Simulation summary

Crystal	System	Functional	Remark	Adsorption energy (negative values indicate binding) [eV]
N2 adsorbed on Ru(0001) precovered with 1.9 chd per nm²	1.59 nm² cell, chd: 1,3-cyclohexadiene	r2SCAN+rVV10//rev-vdW-DF2	the same calculation in rev-vdW-DF2 missed its lab check on clean surfaces	-0.75